Computed values

According to r2SCAN, a (0 1 0)-oriented monoclinic BaLaCuS3 surface (P2_1/m, no. 11) (4.1 Å slab) has a γ_surf of 0.62 J/m^2.
According to optPBE-vdW, the (100) surface of TiCoSn (Pnma) (12.4 Å film) (remark: doubtful: it includes the strain energy of another functional's geometry) has a γ_surf of 1.57 J/m^2.
According to PBEsol, a (11-20)-oriented trigonal InMnGaF6 surface (P312, no. 149) (10.9 Å slab) has a γ_surf of 0.34 J/m^2.
At the EAM (force field) level, the (010) surface of Ti3Mo5 (C2/m) (6.7 Å film) shows a γ_surf of 1.86 J/m^2.
According to MS2, a (1 1 0)-oriented pyrite-type RuS2 surface (Pa-3, no. 205) (7.9 Å slab) (remark: doubtful: it includes the strain energy of another functional's geometry) has a γ_surf of 2.06 J/m^2.
According to HISS, a (1 0 1)-oriented ThCr2Si2-type SrRh2As2 surface (7.6 Å slab) (remark: doubtful: it includes the strain energy of another functional's geometry) has a γ_surf of 0.73 J/m^2.
According to r2SCAN, a (1 0 0)-oriented tetragonal Fr5AuBr4 surface (I4/mmm, no. 139) (5.2 Å slab) has a γ_surf of 0.16 J/m^2.
At the PET-MAD-S 1.6 (machine-learned potential) level, the (10-10) surface of HfN (P63/mmc) (5.4 Å film) shows a γ_surf of 2.38 J/m^2.
According to HSE06, a (0 1 0)-oriented monoclinic In3Ga2AsSb4 surface (Cm, no. 8) (4.4 Å slab) (remark: doubtful: it includes the strain energy of another functional's geometry) has a γ_surf of 0.37 J/m^2.
At the HSE06 level, a (11-20)-oriented trigonal BaCa2Br6 surface (P-31m, no. 162) (14.7 Å slab) shows a γ_surf of 0.22 J/m^2.
At the MACE-MPA-0 (machine-learned potential) level, the (010) surface of La6CO5 (C2/m) (10.9 Å film) shows a γ_surf of 0.81 J/m^2.
At the LDA level, a (0 0 1)-oriented tetragonal CrNi2 surface (I4/mmm, no. 139) (10.7 Å slab) shows a γ_surf of 3.04 J/m^2.